Calculated properties

crystal & symmetry & method & result \\
\hline
BaSrYSbO₆ & P222, #16 & r2SCAN & electron mass (along c) 0.44 m_e; electron mass (along a) 0.44 m_e; electron mass (along b) 0.45 m_e \\
BeInPO4 & Pna21 & r2SCAN & electron mass (along c) 0.63 m_e; electron mass (along b) 0.92 m_e; electron mass (along a) 1.5 m_e \\
Rb₃HoY₂Te₆ & C2/m, #12 & r2SCAN+rVV10 & electron mass (along a) 0.43 m_e; electron mass (along b) 0.43 m_e; electron mass (normal to the ab plane) 0.72 m_e \\
CsLa₂CuSeS₃ & Cmcm, #63 & r2SCAN+rVV10 & electron mass (along a) 0.44 m_e; electron mass (along b) 1.2 m_e; electron mass (along c) 2.5 m_e \\